First-principles data

Crystal & Space group & System & Theory & Remark & Ionisation energy [eV] \\
\hline
monoclinic Al1 Ga1 N4 Sc2 & C2/m, no. 12 & (010) slab, 7.7 Å slab & r2SCAN+SOC & - & 4.02 \\
trigonal ordered In$_{0.75}$Al$_{0.25}$Sb & P3m1, no. 156 & (11$\bar{2}$0) slab, 4.5 Å slab & DFT (r2SCAN) & - & 5.32 \\
NaLi2AsO4 & Pmn21 & (110) surface, 8.4 Å film & hybrid DFT (HSE06) & - & 6.61 \\
monoclinic ordered Ge$_{0.75}$Si$_{0.25}$C & Cm, no. 8 & (010) slab, 16.3 Å slab & mBEEF & - & 5.13 \\
hexagonal Ag1 Bi1 Ca1 & P6$_3$mc, no. 186 & (10$\bar{1}$0) slab, 4.2 Å slab & hybrid DFT (HSE06) & - & 4.24 \\
monoclinic Bi5 Sb7 & Cm, no. 8 & (010) slab, 19.9 Å slab & PBEsol+D3(BJ) & - & 4.42 \\
Ag3PTe4 & Pmn21 & (100) surface, 13.0 Å film & HSE03 & - & 4.74 \\
Br2 F1 Y1 & - & 2D form & AM05 & - & 7.06 \\
rhombohedral As1 Ca2 I1 & R$\bar{3}$m, no. 166 & (11$\bar{2}$0) slab, 6.5 Å slab & hybrid DFT (HSE06) & - & 3.97 \\
ordered In$_{0.5}$Ga$_{0.5}$Te & - & point defect Zn$_{In}$ in a sheet, substitution level 1/9 & DFT (r2SCAN) & doubtful & 5.51 \\
RbO4Br & Pnma & (100) surface, 9.4 Å film & hybrid DFT (HSE06) & - & 8.34 \\
orthorhombic Cd2 Mg1 S3 & Cmc2$_1$, no. 36 & (010) slab, 10.6 Å slab & WC & - & 6.02 \\